Calculated properties

Ba₄CuAu₂ in C2/m was studied in r2SCAN, where its theoretical bandgap equals 0.00 eV. Within PBEsol, the (100) Hf₂IrCo₂ surface in P4/mbm (9.9 Å film) is found to have a theoretical bandgap of 0.00 eV. Within HSE06, the (110) ScAg₄ surface in I4/m (13.8 Å film) is found to have a theoretical bandgap of 0.00 eV. Within MN12-SX, LaYO₃ (lanthanum yttrium oxide) in Pmn2₁ is found to have a theoretical bandgap of 3.95 eV. HfTi3C2N2 in P4mm was studied in r2SCAN, where its theoretical bandgap equals 0.00 eV. Within HSE06, the (112̄0) Sr₆Rh₂Ag surface in P3̄1m (14.7 Å film) is found to have a theoretical bandgap of 0.00 eV. Experiment gives bulk PbO2 (β, P42/mnm) an optical gap of 1.7 eV. Within HSE06, the (001) rutile lead dioxide surface (5.1 Å film) is found to have a theoretical bandgap of 1.50 eV. the (010) ordered Cd₀.₅Zn₀.₅S surface in Pmc2₁ (13.8 Å film) was studied in HISS, where its theoretical bandgap equals 3.25 eV.